Computed values

Crystal & Symmetry & System & Method & Remark & Mean electron mass [m_e] \\
\hline
WMoSe3Te & P3m1 & - & r²SCAN+D3(BJ) & - & 0.46 \\
Pb$_2$TiSnO$_6$ & P4/mmm & - & LAK & doubtful & 0.80 \\
Ag$_2$MgC$_2$O$_6$ & R$\bar{3}$ & - & DFT (LDA) & - & 0.60 \\
TiZrSi$_2$O$_8$ & I$\bar{4}$m2 & lattice fixed to that of HfZrSi$_2$O$_8$ & DFT-PBE & doubtful & 4.06 \\
K$_6$Si$_2$O$_7$ & P2$_1$/c & ε$_{biax}$ = +3% in the (100) plane & DFT-PBE & - & 0.47 \\
nickel metavanadate (NiV$_2$O$_6$) & - & isolated sheet, isotropic in-plane strain of +0.5% & PBEsol+U & - & 1.16 \\
MnSiN2 & Pna21 & - & mBJ & - & 2.78 \\
MgZn$_5$O$_6$ & Cm & - & DFT-PBE & - & 0.18 \\